Crystal & Space group & Functional & PDOS(EF) of cobalt 3d orbitals per eV per atom of Co & PDOS(EF) of iridium 5d orbitals per eV per atom of Ir & PDOS(EF) of zinc 3d orbitals per eV per atom of Zn \\
\hline
Co1 Ir2 Zn1 & R3m, #160 & DFT (r2SCAN) & 1.11 & 0.58 & 0.011 \\